Calculated properties

substrate-free Hf0.5Zr0.5O2 film with a thickness of 8 cation layers, cut parallel to the (011) plane of the polar Pca21 crystal, polar axis c, Hf and Zr in alternate planes, with 1 NH3 taken up on each face per 37 Å² cell by r2SCAN+rVV10 (remark: not checked against measurements; it may have no barrier to the lower form; only metastable) -> interlayer relaxation between cation layers 1 and 2 relative to the bulk (numbered from the positive polar surface) -18.9 %, interlayer relaxation between cation layers 2 and 3 relative to the bulk (numbered from the positive polar surface) 11.0 %, interlayer relaxation between cation layers 3 and 4 relative to the bulk (numbered from the positive polar surface) -3.8 %, interlayer relaxation between cation layers 4 and 5 relative to the bulk (numbered from the positive polar surface) 6.3 %, interlayer relaxation between cation layers 5 and 6 relative to the bulk (numbered from the positive polar surface) -6.0 %, interlayer relaxation between cation layers 6 and 7 relative to the bulk (numbered from the positive polar surface) 8.0 %
wurtzite GaN with 8.33% Gd on the cation sublattice, (0001) film at 0% biaxial strain, one quasi-random Ga44Gd4N48 cell by DFT (PBEsol) (remark: not checked against measurements) -> ε⊥^S (static, E ⊥ c) 10.80, static dielectric constant along c at fixed strain 12.31
tantalum mononitride (P-62m, No. 189), interstitial O diffusion, on the way O takes a site of N and pushes that atom out, in the fastest direction, along [001] by r2SCAN+rVV10 + harmonic transition-state theory on rescaled r2SCAN geometries and vibrations (remark: not checked against measurements; a lower path may have been missed) -> log₁₀ D (D in m²/s) at 100 °C -73.2, log₁₀ D (D in m²/s) at 400 °C -42.9, log₁₀ D (D in m²/s) at 800 °C -28.8, activation energy for diffusion from the Arrhenius slope at 400 °C 5.04 eV, log10 D0 (D0 in m²/s, T = 400 °C) -5.2
wurtzite gallium(III) nitride, Si substituting for N, charge 0, spin 1/2, about C1 symmetry, nucleus: Ga with 4 N at 1.93 to 1.95 Å, 4.94 Å from the atom with the most spin by DD-PBE0 on HSE06 geometries -> CQ(⁶⁹Ga) -3.77 MHz, local spin population from Voronoi analysis 0.005 electrons
Mo(110) with 8.0×10¹⁴ cm⁻² F adsorbed on the terrace, etch step *MoOF3 + *F → MoOF4(g) (the Mo is an adatom, and takes F from the terrace), 1.12 nm² cell by transition-state theory on r2SCAN+rVV10 (remark: not checked against measurements; a higher saddle may lie on the way; the products lie above the transition state; the reference surface isn't in its lowest form) -> decimal logarithm of the rate constant for surmounting the barrier (s⁻¹) at T = 25 °C -1.1, decimal logarithm of the rate constant for surmounting the barrier (s⁻¹) at T = 250 °C 4.7, decimal logarithm of the rate constant for surmounting the barrier (s⁻¹) at T = 600 °C 7.7
gas-phase reaction Bi(OEt)3 + H2O → Bi(OH)(OEt)2 + EtOH by PBE0-D3(BJ) (remark: not checked against measurements; the barrier from the reactants' complex may be much higher) -> ΔH‡ (298 K), one step, relative to separated reactants 7.5 kJ mol⁻¹, ΔS‡ (298 K, 1 bar), one step, relative to separated reactants -167 J/(mol K)
SiBr* dissociation to Br* + Si* over Si-terminated TaSi2(10-12) by rev-vdW-DF2 (remark: the saddle has no imaginary mode on a rigid slab; an earlier saddle may be higher) -> breaking Si-Br bond distance at the TS 3.04 Å, net atomic Bader charges summed over the adsorbate in the transition state -0.55 e, zero-point vibrational energy correction to the forward reaction barrier -0.02 eV
an extra Co atom in amorphous GeSe2, charge +2, mean over cells' lowest sites by r2SCAN meta-GGA (remark: this method missed its lab check; a learned potential made the glass; the guest binds to a flaw of the glass in some cells) -> distance between Co and the closest atom 2.38 Å
EtI adsorbed on amorphous SiO2 with 4.1 Si-CH3 per nm², coverage 0.69 per nm², intact by rev-vdW-DF2//r2SCAN+rVV10 (remark: not checked against measurements; one small patch, and a learned potential made the glass) -> adsorption energy, defined as E(adsorbate/surface) − E(surface) − E(free adsorbate) -0.48 eV
amorphous HfO2 surface with OH at an areal density of 6.7 nm⁻², Cl atom (in ClF, which has no bond to the surface; bonded to F) of reacted ClF3 (split into ClF (with no bond to the surface) and 2 × F (on Hf)), coverage 0.84 per nm² by HSE06 ΔSCF on r2SCAN+rVV10 geometries (remark: not checked against measurements; one small patch, and a learned potential made the glass; other products may be lower; less sure, as electrons probably drifted into a level that the hole pulls down) -> Cl 2p3/2 BE shift from Cl with 3 bonded F neighbors in ClF3 vapor -7.54 eV
cyclo[CH(SiH2)CHCHCHCH] adsorbed on Ni/Si-terminated NiSi(010) (axes b < a < c) by rev-vdW-DF2 -> longest C-C bond length in the adsorbate 1.55 Å
amorphous InGaZnO4 (a-InGaZnO4), O atom (bonded to 2 In, 1 Ga and 1 Zn; 3.46 Å from the defect) at an O vacancy holding one H (charge -1; as H on metal; the missing O was bonded to 2 In, 1 Ga and 1 Zn; nearest metals In at 1.6 Å, In at 2.0 Å, Zn at 2.2 Å, Ga at 3.3 Å and Ga at 3.4 Å) by r2SCAN meta-GGA (remark: such values missed their lab check; a learned potential made the glass; metals trap two of the electrons, and in HSE06 such forms are almost never as stable as charge +1) -> ¹⁷O quadrupole coupling constant (C_Q) -2.28 MHz, quadrupolar asymmetry parameter ηQ 0.58
gas-phase ion-pair formation e⁻ + Al(NEt2)3 → Al(NEt2)2⁻ + NEt2⁺ (rearranged) + e⁻ by PBE0-D3(BJ)//ωB97X-D3(BJ) (remark: not checked against measurements) -> thermodynamic threshold energy at 0 K 7.80 eV
non-crystalline In–Ga–Zn oxide with [In]:[Ga]:[Zn] = 2:1:1, O atom (bonded to 1 In and 2 Ga at 1.86 to 2.19 Å) (the lower in coupling of 2 such), defect-free, quenched sample 6 by r2SCAN with semicore states (remark: such values missed their lab check; a learned potential made the glass) -> ¹⁷O quadrupole coupling constant (C_Q) 3.92 MHz
gas-phase electron-impact dissociative ionization Mo(CO)2(PH3) + e⁻ → CO⁺ + Mo(CO)(PH3) + 2e⁻ by ωB97M-V//ωB97X-D3(BJ) (remark: not checked against measurements; a ground state's spin is unsure) -> thermodynamic threshold energy at 0 K 16.55 eV
HfO2:(La,F) in the polar Pca2₁ phase, 12.5% cation-site La and 6.25% anion-site F, stress-free, one quasi-random Hf28La4O60F4 cell, uniform polarization reversal through the tetragonal structure by DFT (PBEsol) (remark: not checked against measurements; the tetragonal structure is distorted) -> energy barrier for polarization reversal 66.2 meV per formula unit, energy difference between the reversed and initial states at fixed dopant positions 39.5 meV per formula unit, Ps = ΔP/2 along the c axis 43.6 μC/cm²
HfO2/SiO2 on Si(001) (model 2), O atom (bonded to 4 Hf at 2.13 to 2.44 Å; 0.8 Å into the amorphous HfO2 from the SiO2/HfO2 interface nearest the channel's upper face) in a stack by HSE06 ΔSCF (remark: atoms' shifts narrowly missed their lab check; one small model of the interface; includes this model's interface dipole) -> ΔBE(O 1s) vs. the interior mean of the a-SiO2 on the channel's top surface -0.97 eV
Ge DB backed by three Ge atoms near the Ge(001)/HfO2 interface, 0.4 Å into the Ge from interface 1, the upper (001) face of Ge against HfO2 by r2SCAN meta-GGA (remark: one site in one model; shallow levels aren't counted) -> stable charge state throughout the Ge band gap -1 e
wurtzite AlN with 16.7% La on the cation sublattice, (0001) film at -3% biaxial strain, one quasi-random Al40La8N48 cell, lowest unconstrained path found for polarization reversal in 48 formula units by r2SCAN+rVV10 (remark: not checked against measurements) -> energy barrier for polarization reversal 52.5 meV per formula unit
acid dissociation equilibrium [Cu(H2O)6]³⁺ ⇌ [Cu(OH)(H2O)5]²⁺ + H⁺ in water by LC-ωPBE-D3(BJ)/SMD//B3LYP-D4 with no outer waters and a literature proton hydration energy (remark: the same calculation in ωB97M-V/SMD missed its lab check; the method's mean absolute error on like measurements is 4.1 log units; a ligand is largely a radical, so the oxidation state is only formal) -> pK_a at 25 °C -14.0
bond scission of adsorbed RhH(PF3)2 that gives Rh(PF3)2* and H* on rhodium (111) by RPBE//rev-vdW-DF2 (remark: this method puts whole depositions too far uphill; a bond is so stretched that an adsorbate may be little more than its pieces; a ligand is bound by another atom than usual) -> energy of reaction with all species adsorbed separately -0.09 eV
gas-phase dissociative ionization e⁻ + W(NtBu)2(NMe2)2 → W(NtBu)(NMe2)2 + NtBu⁺ (rearranged) + 2 e⁻ by ωB97M-V//ωB97X-D3(BJ) (remark: not checked against measurements) -> thermodynamic threshold energy at 0 K 11.30 eV
Al2O3 (R-3c), corundum-type structure, in uniaxial strain normal to (0001), lateral lattice held by r2SCAN meta-GGA (remark: past the first instability in r2SCAN) -> dilatation at 15% applied strain in tension 15.0 %, dilatation at 18% applied strain in tension 18.0 %, dilatation at 21% applied strain in tension 21.0 %
TiCl2(OH) + Cl channel of gas-phase TiCl3(OH) dissociation by B2GP-PLYP-D3(BJ)//ωB97X-D3(BJ) (remark: not checked against measurements) -> bond strength (BDE, 0 K) 4.02 eV